{"formula": "AsB₈P₃Sb₄", "sg": "#5", "xc": "DFT (PBEsol)", "directionally averaged hole effective mass (harmonic mean) [mₑ]": 0.269}
{"formula": "BiIO", "case": "sheet, isotropic in-plane strain of +1.5%", "xc": "rSCAN", "directionally averaged hole effective mass (harmonic mean) [mₑ]": 0.523, "strain-induced change in total energy [meV atom⁻¹]": 4.298, "mean in-plane stress (σxx + σyy)/2 (negative in compression) [N/m]": 1.753}
{"formula": "AgBiBr₆Cs₂ double perovskite", "xc": "r2SCAN+D3(BJ)", "directionally averaged hole effective mass (harmonic mean) [mₑ]": 0.375}
{"formula": "LaO₄Ta", "sg": "#88", "case": "at 5 GPa", "xc": "r2SCAN meta-GGA", "remark": "doubtful", "directionally averaged hole effective mass (harmonic mean) [mₑ]": 2.209}
{"formula": "F₆NO₂P", "sg": "#12", "case": "at 0.5 GPa", "xc": "rev-vdW-DF2", "remark": "doubtful", "directionally averaged hole effective mass (harmonic mean) [mₑ]": 8.479}
{"formula": "CaSiCl6", "sg": "Fm-3m", "xc": "TASK", "remark": "doubtful", "directionally averaged hole effective mass (harmonic mean) [mₑ]": 1.918}
{"formula": "CaSSrTe", "sg": "#160", "xc": "r2SCAN meta-GGA", "directionally averaged hole effective mass (harmonic mean) [mₑ]": 0.450, "GH [GPa]": 29.50, "Young's modulus (Voigt–Reuss–Hill average) [GPa]": 72.68, "c11 [GPa]": 80.65, "c12 [GPa]": 24.91}
{"formula": "LiAlSiS4", "sg": "I-4", "xc": "DFT (PBEsol)", "remark": "doubtful", "directionally averaged hole effective mass (harmonic mean) [mₑ]": 1.479}
{"formula": "AgCNS", "sg": "#15", "case": "under uniaxial strain of +3% in the [100] direction", "xc": "DFT (PBEsol)", "directionally averaged hole effective mass (harmonic mean) [mₑ]": 1.099, "strain-induced change in total energy [meV atom⁻¹]": 0.045, "uniaxial normal stress (compression negative) [GPa]": 0.074}
{"formula": "Cl₂GaI₂Y", "sg": "#2", "case": "+2% (001) biaxial strain, out-of-plane dimension fixed", "xc": "vdW-DF", "directionally averaged hole effective mass (harmonic mean) [mₑ]": 0.790}
{"formula": "YAgSeTe", "sg": "R-3m", "case": "on the lattice of LaAgSeTe", "xc": "GAM", "directionally averaged hole effective mass (harmonic mean) [mₑ]": 0.771}
{"formula": "HfO₄Ti", "sg": "#6", "case": "at the lattice parameters of HfZrO₄", "xc": "DFT (PBEsol)", "directionally averaged hole effective mass (harmonic mean) [mₑ]": 1.201}